We ran HSE06 on r2SCAN+rVV10 geometries on 3R-stacked bilayer MoS2 (AbA BcB) (under +4% biaxial strain, stacking listed bottom to top, anions in uppercase) (remark: not checked against measurements) and found that its energy of the valence band top at the Gamma point measured from the vacuum level above is -5.774 eV, its share of the VBM partial charge density in layer 1 from the bottom is 46 %, its share of the VBM partial charge density in layer 2 from the bottom is 55 %, its E_CBM(K) − E_vac (top side) is -4.976 eV, its share of the CBM partial charge density in layer 1 from the bottom is 100 % and its share of the CBM partial charge density in layer 2 from the bottom is 0.00 %.
We ran r2SCAN+rVV10 on an antiparallel bilayer of PtSe2 in AbC AcB stacking (under a vertical pressure of 1 GPa, sites lettered from the bottom, anions in capitals) (remark: not checked against measurements) and found that its VB maximum position w.r.t. the vacuum above the slab (at 0.21 of the Γ→K segment) is -5.299 eV, its share of the VBM partial charge density in layer 1 from the bottom is 53 %, its share of the VBM partial charge density in layer 2 from the bottom is 47 %, its lowest conduction-band energy referred to the vacuum above (at 0.50 of the way from the zone centre to M) is -4.549 eV, its share of the CBM partial charge density in layer 1 from the bottom is 46 % and its share of the CBM partial charge density in layer 2 from the bottom is 54 %.
When a single PtS2 sheet on a polar monolayer Ga2S3 substrate of the α-In2Se3 structure type (1×1/1×1 interface, polar sheet strained to commensurability, its P toward PtS2, contact on its CN = 4 side) is calculated with r2SCAN+rVV10 (remark: not checked against measurements), the top of the valence band at 0.27 of the distance from Γ to M referred to the vacuum level above is -5.587 eV, the share of the VBM partial charge density in layer 1 from the bottom is 100 %, the share of the VBM partial charge density in layer 2 from the bottom is 0.00 %, the lowest conduction-band energy referred to the vacuum above (at 0.46 of the way from the zone centre to M) is -4.622 eV, the share of the CBM partial charge density in layer 1 from the bottom is 2 % and the share of the CBM partial charge density in layer 2 from the bottom is 98 %.
When the AbA BaB configuration of single-layer WSSe atop single-layer MoSe2 with the Se face of the Se-W-S sandwich in contact (bottom-up stacking notation, uppercase anions, strained into a commensurate 1×1 cell) is calculated with rev-vdW-DF2 (remark: not checked against measurements), the energy of the valence band top measured from the vacuum level above is -5.890 eV and the conduction band minimum relative to the top vacuum level is -4.753 eV.